Calculated properties

| Crystal | Symmetry | System | Theory | Remark | Result |
|---|---|---|---|---|---|
| OH-terminated α-cristobalite SiO₂(101) with 4.9 single Si-OH groups per nm² | - | band of the symmetric Ru-C stretch of CH bonded to two C and Ru (mixed with the skeletal bend at Ru bonded to seven C and O; one mode per cell) at the reacting site before the step O-Ru(C5H5)(CO)2* + H2O → O-Ru(OH)(CO)2* + CpH (earlier: RuCpEt(CO)2 binds at O-H and loses Et as C2H6), 1.6 nm² cell | r2SCAN+rVV10 | less sure, as it couples to atoms that were held | assigned motion's contribution to the vibrational band 64 % |
| the product complex of the gas-phase protolysis Rh(C2H4)2Cp + CH3CH2OH → Rh(CH3CH2O)(C2H4)2 + CpH | - | singlet | ωB97X-D3(BJ) | - | distance between the H and C atoms that become bonded in the reaction 1.10 angstrom; H-C MBO (bond formed on reaction) 0.93 |
| Ti | P63/mmc | P migration by the interstitial mechanism, at the highest saddle for diffusion within the (001) plane, P next to 6 Ti, host Ti displaced off the lattice sites | r²SCAN | - | P Bader charge -2.09 e; phosphorus atomic volume V from Bader partitioning 22.0 Å^3 |
| gallium on the hafnium site near the interface of a-HfO₂ on a-InGaZnO₄ | - | 0.6 Å into the amorphous HfO2 from interface 2, at a site bonded to 8 O | HSE06 | one site in one model | total spin magnetization in charge state -1 0.00 μ_B; d_min of the Ga atom (bond to O, q = -1) 1.904 angstrom; IAO-based partial atomic charge on Ga at total charge -1 1.02 e |
| baddeleyite-type HfO₂ | - | Sc_Hf-S_O pair, charge 0, spin 1/2, on the O site with 3 Hf at a mean 2.08 Å, about C1 symmetry, nucleus: Hf with 6 O at 2.07 to 2.19 Å and 1 S at 2.44 Å, 2.44 Å from the atom with the most spin | PBEsol on HSE06 geometries | this charge is never the stable one; the isotropic part lacks core polarization | Hf-177 isotropic HFCC -11.1 MHz; axial part (A∥ − A_iso)/2 of the ¹⁷⁷Hf hyperfine tensor -0.48 MHz |
| β-Ga₂O₃ | - | V_O-Ca_Ga pair, charge +2, spin 1/2, on the Ga site with 4 O at a mean 1.84 Å and the O site with 3 Ga at a mean 1.91 Å, about C1 symmetry, nucleus: Ca with 5 O at 2.10 to 2.71 Å, part of the defect, 2.34 Å from the atom with the most spin | DD-PBE0 on HSE06 geometries | - | eQV_zz/h for ⁴³Ca 3.69 MHz; ∫(ρ↑ − ρ↓) dV over the atom's Voronoi cell -0.004 electrons |
| OsSc₃C₄ | Immm | - | HSE06 | not checked against measurements; the lattice has imaginary phonons at 295 K in one or more functionals | Fermi surface area (both spin channels included) 15.8 Å⁻²; Fermi velocity averaged over the Fermi surface 5.43 ×10⁵ m/s; Fermi-level DOS per atom 0.217 states/(eV atom) |
| the reaction Al(N(CH3)2)2(CH3)* → Al(N(CH3)2)2* + CH3* on Al-terminated D023-ZrAl3(110) | - | - | r2SCAN+rVV10//rev-vdW-DF2 | this method puts whole depositions too far uphill | reaction energy at infinite separation of the adsorbed species 0.35 eV |